First-principles data

LaTi3 (space group P-6m2, hexagonal) was studied in rev-vdW-DF2 (remark: doubtful: it includes the strain energy of another functional's geometry), where its heat of formation equals 0.3 eV per atom. CaMgRb2Sb2 (space group P-4m2, tetragonal) was studied in r²SCAN, where its static dielectric constant κ equals 11.